| crystal | symmetry | system | functional | result |
|---|---|---|---|---|
| Ag6InSb | P-6m2 | copper-for-silver substitution (site 1 of 2), 1/18 substitution | r2SCAN | cell parameter a 6.038 Å; c-axis length 4.749 Å; average distance from the dopant site to its 12 nearest neighbors 2.938 Å; atomic volume change ΔΩ/Ω0 -1.265 % |
| Nb4NiInC2 | P-6m2 | neutral indium-on-niobium antisite defect (site 2 of 2), 32-atom cell, μi = μi(pure element) | r²SCAN+rVV10 | energy of formation 2.3 eV |